First-principles data

Crystal; System; Theory; Remark; Reactive adsorption energy from the gas (negative if exothermic) [eV]
HCl adsorbed on bare Si(111), with adatoms and rest atoms (2×2); coverage 0.65 per nm², reacted: split into Cl (on Si) and H (on Si), 1 Cl-H bond opened; HSE06-D3//r2SCAN+rVV10; "the same calculation in r2SCAN+rVV10 missed its lab check; other products may be lower"; -2.72